We ran PBEsol + SOC on Sc$_{5}$Bi$_{4}$Se (I4/mmm) and found that its critical temperature for superconductivity with Coulomb parameter μ* = 0.10 is 0.35 K and its critical temperature for superconductivity with Coulomb parameter μ* = 0.16 is 0.00 K.

We ran r2SCAN on Co$_{7}$NiSi$_{16}$ (Fm-3m) and found that its critical temperature for superconductivity with Coulomb parameter μ* = 0.10 is 0.32 K and its critical temperature for superconductivity with Coulomb parameter μ* = 0.16 is 0.00 K.

When C15 YIr2 (Fd-3m) is calculated with PBEsol + SOC, the critical temperature for superconductivity with Coulomb parameter μ* = 0.10 is 4.9 K and the critical temperature for superconductivity with Coulomb parameter μ* = 0.16 is 2.6 K.

We ran r2SCAN on D03 LaMg$_{3}$ and found that its critical temperature for superconductivity with Coulomb parameter μ* = 0.10 is 0.00 K and its critical temperature for superconductivity with Coulomb parameter μ* = 0.16 is 0.00 K.

When Ag$_{4}$Zn$_{5}$ (I4/mmm) is calculated with r2SCAN, the critical temperature for superconductivity with Coulomb parameter μ* = 0.10 is 0.45 K and the critical temperature for superconductivity with Coulomb parameter μ* = 0.16 is 0.00 K.

We ran r2SCAN on ScNi$_{4}$Si (Cmmm) and found that its critical temperature for superconductivity with Coulomb parameter μ* = 0.10 is 0.11 K and its critical temperature for superconductivity with Coulomb parameter μ* = 0.16 is 0.00 K.

When Mo3B (Cmcm) is calculated with r2SCAN, the critical temperature for superconductivity with Coulomb parameter μ* = 0.10 is 12 K and the critical temperature for superconductivity with Coulomb parameter μ* = 0.16 is 7.4 K.

When Mg2Cu (Fddd) is calculated with r2SCAN, the critical temperature for superconductivity with Coulomb parameter μ* = 0.10 is 0.00 K and the critical temperature for superconductivity with Coulomb parameter μ* = 0.16 is 0.00 K.

When hexagonal molybdenum monophosphide is calculated with r2SCAN, the critical temperature for superconductivity with Coulomb parameter μ* = 0.10 is 0.00 K and the critical temperature for superconductivity with Coulomb parameter μ* = 0.16 is 0.00 K.

We ran r2SCAN on Zr3Cu4Si2 (P-62m) and found that its critical temperature for superconductivity with Coulomb parameter μ* = 0.10 is 0.25 K and its critical temperature for superconductivity with Coulomb parameter μ* = 0.16 is 0.00 K.

When AuSn (Pnma) is calculated with r2SCAN, the critical temperature for superconductivity with Coulomb parameter μ* = 0.10 is 3.4 K and the critical temperature for superconductivity with Coulomb parameter μ* = 0.16 is 1.9 K.

When full-Heusler ScNi$_{2}$In is calculated with r2SCAN, the critical temperature for superconductivity with Coulomb parameter μ* = 0.10 is 0.15 K and the critical temperature for superconductivity with Coulomb parameter μ* = 0.16 is 0.00 K.